anatase TiO2 (I41/amd)
functional: revPBE
highest phonon frequency as q → 0 including the nonanalytic term: 798 cm-1

rhombohedral Ba3V2O8 (R-3m)
functional: r2SCAN+rVV10
highest phonon frequency as q → 0 including the nonanalytic term: 938 cm-1

chalcopyrite ZnGeP2 (I-42d)
functional: r²SCAN
highest phonon frequency as q → 0 including the nonanalytic term: 403 cm-1

orthorhombic Al2W3O12 (Pbcn)
functional: HSE06+D3
remark: D3 may have made this false
highest phonon frequency as q → 0 including the nonanalytic term: 1091 cm-1

KPb2Cl5 (P21/c)
functional: r2SCANh
remark: it relaxed far from the starting structure
highest phonon frequency as q → 0 including the nonanalytic term: 229 cm-1

zinc-blende CuI
functional: r2SCAN+rVV10
highest phonon frequency as q → 0 including the nonanalytic term: 150 cm-1
wavenumber of the LO mode at the zone centre: 150 cm-1
measured: zone-centre LO phonon = 18.7 meV (zincblende, 4 K)

monoclinic ZrS3 (P21/m)
functional: GGA-PBE
highest phonon frequency as q → 0 including the nonanalytic term: 520 cm-1

rutile MnF2
functional: RPBE
highest phonon frequency as q → 0 including the nonanalytic term: 428 cm-1

RbClO3 (R3m)
functional: PBE0
highest phonon frequency as q → 0 including the nonanalytic term: 1073 cm-1

tetragonal Na3SbS4 (P-421c)
functional: revPBE+D3
highest phonon frequency as q → 0 including the nonanalytic term: 393 cm-1

alpha-BeO
functional: HSEsol
highest phonon frequency as q → 0 including the nonanalytic term: 1132 cm-1
measured: zone-centre LO phonon = 32.7 THz, or 1090 cm⁻¹

Nb2CAs MAX phase (P63/mmc)
functional: BLYP
remark: the same as without the splitting, since it is a metal in BLYP
highest phonon frequency as q → 0 including the nonanalytic term: 553 cm-1

pyrochlore Y2Ti2O7 (Fd-3m)
functional: r²SCAN
highest phonon frequency as q → 0 including the nonanalytic term: 783 cm-1

rock-salt AgF
functional: BLYP
remark: the same as without the splitting, since it is a metal in BLYP
highest phonon frequency as q → 0 including the nonanalytic term: 141 cm-1
measured: zone-centre LO phonon = 9.6 THz, or 320 cm⁻¹ (NaCl structure)

gadolinium orthoferrite (GdFeO3)
functional: PBEsol, harmonic, on the crystal relaxed again in that
highest phonon frequency as q → 0 including the nonanalytic term: 558 cm-1

zinc-blende BP (F-43m)
functional: r2SCAN+D3
highest phonon frequency as q → 0 including the nonanalytic term: 834 cm-1
wavenumber of the LO mode at the zone centre: 834 cm-1
measured: zone-centre LO phonon = 829 cm⁻¹ (zincblende)

trigonal Li2ZrF6
functional: HSE
highest phonon frequency as q → 0 including the nonanalytic term: 627 cm-1

cubic C (Fd-3m)
functional: OFR2
remark: the same as without the splitting, since it has no polar mode
highest phonon frequency as q → 0 including the nonanalytic term: 1298 cm-1
measured: zone-centre LO phonon = 1332 cm⁻¹ (diamond)

chalcopyrite AgGaS2
functional: r2SCANh
highest phonon frequency as q → 0 including the nonanalytic term: 397 cm-1

xenotime ErPO4
functional: revPBE
highest phonon frequency as q → 0 including the nonanalytic term: 1126 cm-1

ilmenite-type CoTiO3
functional: r2SCAN+rVV10
remark: with HSE06's ε∞
highest phonon frequency as q → 0 including the nonanalytic term: 781 cm-1

CrBr3 (R-3)
functional: r2SCAN+rVV10
remark: with HSE06's ε∞
highest phonon frequency as q → 0 including the nonanalytic term: 314 cm-1

scheelite-type PbMoO4
functional: GGA-PBE
highest phonon frequency as q → 0 including the nonanalytic term: 862 cm-1

scheelite-type SrMoO4 (I41/a)
functional: r2SCAN+D4
highest phonon frequency as q → 0 including the nonanalytic term: 920 cm-1

B1 SrS
functional: r2SCAN+rVV10
highest phonon frequency as q → 0 including the nonanalytic term: 293 cm-1
wavenumber of the LO mode at the zone centre: 293 cm-1
measured: zone-centre LO phonon = 282 cm⁻¹

rock-salt LaS (Fm-3m)
functional: r2SCAN0
remark: the same as without the splitting, since it is a metal in r²SCAN0
highest phonon frequency as q → 0 including the nonanalytic term: 267 cm-1

monoclinic LiV3O8 (P21/m)
functional: PBE+U
highest phonon frequency as q → 0 including the nonanalytic term: 1026 cm-1

cubic ZnCo2O4 (Fd-3m)
functional: HSEsol
highest phonon frequency as q → 0 including the nonanalytic term: 767 cm-1

rutile ZnF2
functional: r2SCANh
highest phonon frequency as q → 0 including the nonanalytic term: 528 cm-1

Ge
functional: AM05
remark: the same as without the splitting, since it has no polar mode
highest phonon frequency as q → 0 including the nonanalytic term: 286 cm-1
measured: zone-centre LO phonon = 301 cm⁻¹ (300 K)

rock-salt NbC (Fm-3m)
functional: HSE
remark: the same as without the splitting, since it is a metal in HSE06
highest phonon frequency as q → 0 including the nonanalytic term: 547 cm-1

rock-salt EuS (Fm-3m)
functional: r2SCANh
remark: the same as without the splitting, since it is a metal in r²SCANh
highest phonon frequency as q → 0 including the nonanalytic term: 179 cm-1
measured: zone-centre LO phonon = 278 cm⁻¹ (cubic, 2 K, IR measurement)